Simulation summary

With DFT-r2SCAN, we obtain for HfPd12Cu6 in R-3 a resistivity times mean free path along worst axis of 28.0 ×10⁻¹⁶ Ω m². With DFT-r2SCAN, we obtain for Mg2Rh in P-62m a resistivity times mean free path along worst axis of 17.2 ×10⁻¹⁶ Ω m². Calculations on Sc6Ag5In in Cmmm with DFT-r2SCAN yield a resistivity times mean free path along worst axis of 17.0 ×10⁻¹⁶ Ω m². Calculations on Hf3CuZn12 in P4/mmm with DFT-r2SCAN yield a resistivity times mean free path along worst axis of 31.8 ×10⁻¹⁶ Ω m². With DFT-r2SCAN, we obtain for Ag2AuSb in I4/mmm a resistivity times mean free path along worst axis of 12.0 ×10⁻¹⁶ Ω m². Calculations on Y3PtGa5 in P-62m with DFT-r2SCAN yield a resistivity times mean free path along worst axis of 44.7 ×10⁻¹⁶ Ω m². Calculations on Ta6Nb3Te2S3 in P21/m with DFT-r2SCAN yield a resistivity times mean free path along worst axis of 52.7 ×10⁻¹⁶ Ω m². With DFT-r2SCAN, we obtain for CoGa5 in I4/mcm a resistivity times mean free path along worst axis of 28.8 ×10⁻¹⁶ Ω m². Calculations on SnBiP in C2/m with r2SCAN+rVV10 yield a resistivity times mean free path along worst axis of 23.5 ×10⁻¹⁶ Ω m². With DFT-r2SCAN, we obtain for Ca2IrCu3Sn4 in P-4m2 a resistivity times mean free path along worst axis of 36.6 ×10⁻¹⁶ Ω m². With DFT-r2SCAN, we obtain for Y2MgZn2 in P4/mbm a resistivity times mean free path along worst axis of 33.0 ×10⁻¹⁶ Ω m². With DFT-r2SCAN, we obtain for Cu4Se3Br in Pmn21 a resistivity times mean free path along worst axis of 32.7 ×10⁻¹⁶ Ω m². With DFT-r2SCAN, we obtain for LuRh4B4 in P42/nmc a resistivity times mean free path along worst axis of 15.1 ×10⁻¹⁶ Ω m². With DFT-r2SCAN, we obtain for HfRu6P4 in P-6m2 a resistivity times mean free path along worst axis of 35.2 ×10⁻¹⁶ Ω m². With DFT-r2SCAN, we obtain for Ag9In2Ga in P4/mmm a resistivity times mean free path along worst axis of 10.3 ×10⁻¹⁶ Ω m². Calculations on Nd4Mg7Ge6 in C2/m with DFT-r2SCAN yield a resistivity times mean free path along worst axis of 56.4 ×10⁻¹⁶ Ω m². With DFT-r2SCAN, we obtain for Ni2RhGa in I-4m2 a resistivity times mean free path along worst axis of 13.5 ×10⁻¹⁶ Ω m² and a spin polarisation of current of 76 %. Calculations on Ag6InSb in P4/mmm with DFT-r2SCAN yield a resistivity times mean free path along worst axis of 18.5 ×10⁻¹⁶ Ω m². With DFT-r2SCAN, we obtain for NiPt6Cu in P4/mmm a resistivity times mean free path along worst axis of 8.93 ×10⁻¹⁶ Ω m². With DFT-r2SCAN, we obtain for La2MgNi9 in R3m a resistivity times mean free path along worst axis of 24.6 ×10⁻¹⁶ Ω m² and a spin polarisation of current of -23 %. Calculations on Ti5AlSb3 in P63/mcm with DFT-r2SCAN yield a resistivity times mean free path along worst axis of 28.6 ×10⁻¹⁶ Ω m². With DFT-r2SCAN, we obtain for Cu8Ag in I4/mmm a resistivity times mean free path along worst axis of 8.20 ×10⁻¹⁶ Ω m². With DFT-r2SCAN, we obtain for Pd5Sb2Se2 in C2/m a resistivity times mean free path along worst axis of 29.9 ×10⁻¹⁶ Ω m². Calculations on Y2Pd3Ga9 in C2/c with DFT-r2SCAN yield a resistivity times mean free path along worst axis of 26.3 ×10⁻¹⁶ Ω m². Calculations on WNiPt in Imm2 with DFT-r2SCAN yield a resistivity times mean free path along worst axis of 21.6 ×10⁻¹⁶ Ω m². Calculations on Sc5Mg2Pt2In in P4/mbm with DFT-r2SCAN yield a resistivity times mean free path along worst axis of 31.7 ×10⁻¹⁶ Ω m². With DFT-r2SCAN, we obtain for La2CuZn4Ga3 in P-4m2 a resistivity times mean free path along worst axis of 20.5 ×10⁻¹⁶ Ω m². Calculations on La3Mg4Ni4 in Immm with DFT-r2SCAN yield a resistivity times mean free path along worst axis of 25.1 ×10⁻¹⁶ Ω m². With r2SCAN+rVV10, we obtain for SrAuSb in P-6m2 a resistivity times mean free path along worst axis of 65.0 ×10⁻¹⁶ Ω m². With DFT-r2SCAN, we obtain for ZrNb2P in Cmcm a resistivity times mean free path along worst axis of 19.2 ×10⁻¹⁶ Ω m². With DFT-r2SCAN, we obtain for La2NiZnC in P4/mmm a resistivity times mean free path along worst axis of 17.0 ×10⁻¹⁶ Ω m². With DFT-r2SCAN, we obtain for SrY2In2 in P4/mbm a resistivity times mean free path along worst axis of 58.3 ×10⁻¹⁶ Ω m² and a spin polarisation of current of -18 %.